Simulation summary

Ge3H, sheet, with F for the outermost H
functional: r²SCAN
electron affinity: 6.64 eV

triclinic InGaP6O18 in P1, no. 1
functional: MACE-MPA-0+D3(BJ) (machine-learned potential)
G_VRH: 40.52 GPa
E_VRH: 97.42 GPa
largest normal-mode wavenumber at the simulation cell's Brillouin-zone center: 1270 cm^-1
energy of mixing ΔE_mix (reference states: InP3O9 and GaP3O9, both in space group Cc): 1.106 meV per atom
Voigt-Reuss-Hill Poisson ratio ν_VRH: 0.202
longitudinal sound speed in the polycrystalline material: 5.747 km/s